Computed values

ThRu3Si2 (space group P6/mmm), compare: mixture
functional: RPBE against the same mixture
RPBE energy relative to the mixture of competing phases: 44 meV per atom

Heusler Ni2ZrSn, compare: mixture
functional: RPBE against the same mixture
RPBE energy relative to the mixture of competing phases: 50 meV per atom

potassium dihydrogen vanadate (KVO2(OH)2) (space group Fdd2), compare: mixture
functional: RPBE against the same mixture
RPBE energy relative to the mixture of competing phases: 15 meV per atom

chromium(III) oxychloride (CrOCl) (space group Pmmn), compare: mixture
functional: RPBE against the same mixture
RPBE energy relative to the mixture of competing phases: 8 meV per atom

Ir2Si (space group Pnma), compare: mixture
functional: RPBE against the same mixture
RPBE energy relative to the mixture of competing phases: 54 meV per atom

SmPt2B2C (space group I4/mmm), compare: mixture
functional: RPBE against the same mixture
RPBE energy relative to the mixture of competing phases: 56 meV per atom